Computed values

Within DFT-r2SCAN, an O atom (neighbours Zn at 1.86 Å (which has 3 O), In at 2.04 Å (5 O), In at 2.10 Å (5 O); 3.3 Å from the defect) at an O vacancy (charge +2; the missing O was bonded to 2 In and 1 Ga; nearest metals In at 2.3 Å, Ga at 2.9 Å, In at 3.0 Å, Ga at 3.7 Å and Ga at 3.8 Å) in amorphous InGaZnO4 (remark: not checked against measurements; a learned potential made the glass; without the cell's charged background, about 0.2 eV higher per unit of positive charge; with the core hole its sign may differ) is found to have an initial-state O 1s binding-energy shift (relative to its element's mean in the defect-free film) of 0.03 eV and an initial-state O 1s binding-energy shift (relative to the same atom without the defect) of 0.65 eV.